Computed values

Crystal, Space group, Case, Method, Remark, Result
beta-Si₃N₄, "P6₃/m, hexagonal", "O in an interstitial position paired with a Hf-on-Si substitution, total spin moment of 1 μB in the -1 charge state and 0 μB in the -2 charge state, with a metastable structure in the -1 charge state", HISS, one charge is never the lowest (negative U); such values missed their lab check, "vertical emission energy for radiative capture of an electron by the defect in charge state -1 3.15 eV; vertical optical ionization energy, electron to the conduction band, initial charge state -2 5.19 eV; vertical optical emission energy, defect to valence band, charge -2 before capture 1.44 eV; E_opt (vertical), hole photoionization to the valence band from charge -1 3.48 eV"
α-Al2O3, R-3c, "Ta on Al's site, net spin 2 μB at charge 0 and 3 μB at charge -1", HISS, such values missed their lab check, "vertical emission energy for radiative capture of an electron by the defect in charge state 0 0.82 eV; vertical optical ionization energy, electron to the conduction band, initial charge state -1 3.11 eV; vertical optical emission energy, defect to valence band, charge -1 before capture 6.33 eV; E_opt (vertical), hole photoionization to the valence band from charge 0 8.62 eV"
cubic Y₂O₃, "Ia3̄, cubic", "Bi-on-Y substitution, at the Y site with 6 O neighbors (average distance 2.28 Å), spin moment 1 μB in the +1 charge state and 0 μB in the 0 charge state", HSE06, one charge is never the lowest (negative U); the host also self-traps holes; such energies were too low in their lab check, "vertical optical emission energy, defect to valence band, charge 0 before capture 0.67 eV; E_opt (vertical), hole photoionization to the valence band from charge +1 2.73 eV"
AlN, -, "Mn-on-Al substitution, total magnetic moment 4 μB for q = 0 and 5 μB for q = -1", HSE06, such energies were too low in their lab check, "vertical emission energy for radiative capture of an electron by the defect in charge state 0 2.43 eV; vertical optical ionization energy, electron to the conduction band, initial charge state -1 4.11 eV; vertical optical emission energy, defect to valence band, charge -1 before capture 1.48 eV; E_opt (vertical), hole photoionization to the valence band from charge 0 3.16 eV"